bixbyite indium oxide, Co-on-In substitution, neutral defect on the S$_{6}$ indium site / PBEsol / d(Co–O) for the 6 closest O atoms 1.97 angstrom / stretching force constant between cobalt and each of its 6 nearest oxygen atoms 3.0 eV/Å²